DFT results

At the PBEsol (partly with r2SCAN force constants) + T-matrix and Boltzmann transport level, Zr on Zn's site in ZnInGaO4 in R3m (ordered model, charge +2, no free-carrier scattering, 1e20 defects/cm³, 300 K, relaxation-time approximation) (remark: the same calculation in r2SCAN missed its lab check on dopants that give free carriers; the defect's scattering is probably a little low; the real, disordered material conducts heat much less well) shows a phonon frequency (below which 50% of the heat is carried) of 1.5 THz and a phonon mean free path (below which 50% of the heat is carried) of 220 nm.
At the r2SCAN on r2SCAN+rVV10 geometries level, a Hf atom (in C7H13HfN2; bonded to 2 N and 5 C, and to O of the surface) of the adsorbed product of the step O-Hf(C5H5)(NMe2)2* + NH3 → O-Hf(C5H5)(NH2)(NMe2)* + HNMe2 (earlier: HfCp(NMe2)3 binds at O-H and loses NMe2 as HNMe2) on (101) surface of α-cristobalite SiO2 with a single-silanol density of 4.9 nm⁻² (adsorbate coverage of 0.61 per nm²) (remark: the product may have lower forms) shows a Bader charge of Hf (ground state) of 2.37 e, a Bader charge of Hf (with the core hole, counting its charge) of 2.38 e and an adsorbate's gain of Bader electrons with the core hole (which overstates the charge transfer) of 0.22.
At the HSE06 ΔSCF on r2SCAN+rVV10 geometries level, a C atom (bonded to 2 F and C, and to O of the surface) of intact adsorbed hexafluorobutadiene on hydroxyl-covered monoclinic HfO2(-111) with OH densities of 2.3 nm⁻² (terminal) and 2.3 nm⁻² (bridging) (adsorbate coverage of 0.76 per nm²) (remark: its lab check passed, but had no case like this; a bond of the surface opens) shows a core-level C 1s binding energy (from the vacuum level of the adsorbate-free surface, calibrated to one measured line) of 295.75 eV.